Within PBEsol on HSE06 geometries, Rh substituting for Hf (Rh_Hf) in monoclinic HfO₂ [P2₁/c, #14] (charge +1, spin 1, about C1 symmetry, nucleus: O with 1 Rh at 2.09 Å and 3 Hf at 2.17 to 2.30 Å, 2.09 Å from the atom with the most spin) is found to have a ¹⁷O A_iso of -1.82 MHz, a uniaxial hyperfine constant b of the oxygen-17 nucleus (A∥ = a + 2b) of -2.57 MHz, a ¹⁷O C_Q of -4.00 MHz and an atomic spin population (Voronoi partitioning) of 0.024 electrons.